3C-SiC in F-43m, In on C's site, charge +2, 3 unpaired electrons, no free-carrier scattering, 1e20 defects/cm³
functional: PBEsol (partly with r2SCAN force constants) + T-matrix and Boltzmann transport
remark: the same calculation in r2SCAN missed its lab check on dopants that give free carriers; leaves out scattering by the defect's spin or reorientation; from a small supercell, whose images affect the defect strongly
mean phonon-defect scattering rate from the mass change alone (2 THz): 1.4 ns⁻¹
mean phonon-defect scattering rate from the mass change alone (3 THz): 12 ns⁻¹
mean phonon-defect scattering rate from the mass change alone (4 THz): 99 ns⁻¹
mean phonon-defect scattering rate from the mass change alone (6 THz): 230 ns⁻¹
mean phonon-defect scattering rate from the mass change alone (8 THz): 76 ns⁻¹
mean phonon-defect scattering rate from the mass change alone (12 THz): 86 ns⁻¹